Computed values

C12H14Cr2N2O7 (P21, No. 4) by r2SCAN+rVV10 => calculated lowest direct bandgap 3.17 eV
Ag3Y2SbSe6 (C2/m, No. 12) by DFT-HSE06 => calculated lowest direct bandgap 1.62 eV, calculated band gap including spin-orbit coupling 1.11 eV, calculated smallest same-k valence-to-conduction gap with SOC 1.56 eV
Sr3Ga3Ge2NbO14 (P321, No. 150) by GW (G₀W₀@r2SCAN) => calculated lowest direct bandgap 5.92 eV, quasiparticle renormalization factor Z at the VBM 0.76, quasiparticle weight at the conduction band minimum 0.81, calculated band gap including spin-orbit coupling 5.88 eV, calculated smallest same-k valence-to-conduction gap with SOC 5.92 eV
CsSbO5H4 (P-1, No. 2) by GW (G₀W₀@r2SCAN) => calculated lowest direct bandgap 6.78 eV, quasiparticle renormalization factor Z at the VBM 0.78, quasiparticle weight at the conduction band minimum 0.85, calculated band gap including spin-orbit coupling 6.74 eV, calculated smallest same-k valence-to-conduction gap with SOC 6.79 eV